(111) cleavage with Cu replacing Co atoms at the fracture plane in cubic cobalt disilicide in Fm-3m, No. 225 (fluorite lattice, Cu sheet at 2.05 per nm² = 1 per 4 2D primitive cells, neutral cell, interplanar spacing at the cut 1.53 Å, Si termination on both cleaved faces) was studied in r2SCAN (remark: not checked against measurements), where its rigid ΔW_sep per Cu atom (doped minus pure crystal) equals -0.46 eV, its maximum traction under rigid separation equals 29.9 GPa and its relative change in cohesive strength (peak traction) vs. the pure crystal equals -2.7 %.